First-principles data

Compound & Symmetry & System & Functional & Remark & Energy of formation [eV] \\
\hline
TaRu$_{6}$Al$_{5}$ & Cmmm & neutral Ru vacancy (VRu) (next to 6 Al, 6 Ru and 2 Ta), 36-atom cell, from the pure elements & HSE06 hybrid DFT & doubtful: it includes the strain energy of another functional's geometry & 2.36 \\
Sc5Al3N8 & P4mm & neutral O interstitial, 32-atom cell, from the pure elements & MS-B86bl & doubtful: it includes the strain energy of another functional's geometry & 0.25 \\
CaZn$_{2}$AlSi & I$\bar{4}$m2 & neutral Ca vacancy (VCa), 25-atom cell, from the pure elements & DFT-LDA & doubtful: it includes the strain energy of another functional's geometry & 3.16 \\
TaMoS$_{2}$Se$_{2}$ & Pmc2$_{1}$ & neutral Se-on-S antisite defect (SeS) (next to 1 Mo and 2 Ta), 24-atom cell, from the pure elements & r2SCAN+D3(BJ) & - & 0.55 \\
Hf5Al2N3 & R-3m & neutral C interstitial, 40-atom cell, from the pure elements & DFT (PBEsol) & - & 0.95 \\
Y$_{2}$Ni$_{4}$CuP$_{3}$ & P$\bar{4}$m2 & neutral P vacancy (VP) (4-fold site), 40-atom cell, from the pure elements & DFT (PBEsol) & - & 3.87 \\
VSn3S8 & R-3m & neutral Cu interstitial, 24-atom cell, from the pure elements & r2SCAN meta-GGA & doubtful: the reference from which the result counts may be unsound & -1.58 \\
HfZrCN & I$\bar{4}$m2 & neutral Hf vacancy (VHf) (next to 4 C and 2 N), 32-atom cell, from the pure elements & DFT (PBEsol) & - & 6.72 \\